Computed values

crystal & space group & system & theory & result \\
\hline
cubic Mg3NF3(210) & No. 221 & terminated by a half-occupied layer of MgF2, with Mg2NF beneath & r²SCAN & outer atoms move out from slab middle (Mg) 0.40 Å \\
Li2AgSb & F-43m & (110) surface, ending in Li2AgSb over Li2AgSb, from the bulk band edges & r²SCAN & ionization potential 3.73 eV \\